Compound, Space group, Functional, Result
BaMg2IrZn, #123, DFT-r2SCAN, small-sphere absorption in water over the 400–700 nm range 15 μm²/μm³; small-sphere absorption in water over the 700–1350 nm range 15 μm²/μm³
KCdVCl6, #9, r2SCAN+U+rVV10, enthalpy of formation -1.62 eV per atom
MgSnO3, #62, DFT-r2SCAN, nearest-neighbour Mg–O distance 2.04 Å; nearest-neighbour Sn–O distance 2.04 Å
LaMgGa, #189, DFT-r2SCAN, reflectance (λ = 450 nm) 62 %; reflectance (λ = 550 nm) 63 %; reflectance (λ = 633 nm) 63 %; reflectance (λ = 650 nm) 63 %
RbNa2AcI6, #146, r2SCAN+rVV10, enthalpy of formation -1.62 eV per atom
Sc2ON, R-3m, DFT-r2SCAN, nearest-neighbour Sc–N distance 2.20 Å; nearest-neighbour Sc–O distance 2.27 Å
CsBi(SO4)2, #148, DFT-r2SCAN, E above hull 23 meV per atom; cohesive energy of the solid 4.30 eV per atom; crystal density 4.36 g cm⁻³; formation enthalpy with spin-orbit coupling -1.614 eV per atom
Y8Ir, #189, DFT-r2SCAN, magnetization 0.084 T; spin polarization of the density of states at the Fermi level 12 %
Sr2Pd4Ge3Sb, #115, DFT-r2SCAN, Sr 4d partial density of states at the Fermi level per eV per Sr atom 0.37; Pd 4d partial density of states at the Fermi level per eV per Pd atom 0.28; Ge 4s partial density of states at the Fermi level per eV per Ge atom 0.063; Ge 4p partial density of states at the Fermi level per eV per Ge atom 0.56; Sb 5s partial density of states at the Fermi level per eV per Sb atom 0.043; Sb 5p partial density of states at the Fermi level per eV per Sb atom 0.39
Pd2PtIn, #59, DFT-r2SCAN, DOS(EF) 0.39 per eV per atom
V2PdPt, #123, DFT-r2SCAN, average imaginary part of the interband relative permittivity (800–2500 nm) 43
RuPd2Pt, #99, DFT-HSE06, theoretical Eg 0.00 eV
KBaAu2H6, #15, DFT-r2SCAN, CIELAB lightness 44; a* 2; CIE 1976 b* coordinate -15; chroma C* 15
RaSe2F10, #15, r2SCAN+rVV10, nearest-neighbour Se–F distance 1.77 Å; nearest-neighbour Ra–F distance 2.78 Å
MnFeAl, #129, DFT-r2SCAN, slope of ln(magnetic moment) vs. ln(volume) 0.75; hydrostatic bulk modulus 103 GPa
SrNbO3, Cmcm, DFT-r2SCAN, DOS(EF) 0.21 per eV per atom